First-principles data

Bi2O2Te in I4/mmm by PBE+D3(BJ) → elastic constant C33 101.5 GPa, elastic constant C44 34.00 GPa, Poisson's ratio (Hill average) 0.281, longitudinal speed of sound in a polycrystal 3.717 km/s, transverse speed of sound in a polycrystal 2.050 km/s, elastic Debye temperature 248.8 K
CaMg2Bi2 in P-3m1 by PBEsol → elastic constant C33 62.47 GPa, elastic constant C44 26.12 GPa, Poisson's ratio (Hill average) 0.240, longitudinal speed of sound in a polycrystal 3.509 km/s, transverse speed of sound in a polycrystal 2.052 km/s, elastic Debye temperature 219.3 K
HfSnS4 in P-3m1, on the lattice of HfSnSe4 by optB88-vdW → elastic constant C33 4.49 GPa, elastic constant C44 5.00 GPa
TaNb2C3 (tantalum niobium carbide) in P-6m2, in the unit cell of TaNb2N3 by PBE → elastic constant C33 797.8 GPa, elastic constant C44 72.57 GPa